Calculated properties

Calculations on LaNi2SnP (P4/nmm) with r2SCAN meta-GGA (remark: metallic, and in good metals electrons carry most of the heat) yield a shear sound velocity of 2.18 km/s, an average sound velocity of 2.45 km/s, a Debye temperature of 278 K and a κ_min of 0.72 W/(m·K).
With r²SCAN+rVV10, we obtain for La2OSe2 (Cmc21) an average Bader volume of La of 20.8 Å^3, an average Bader volume of O of 14.5 Å^3 and an average Bader volume of Se of 34.4 Å^3.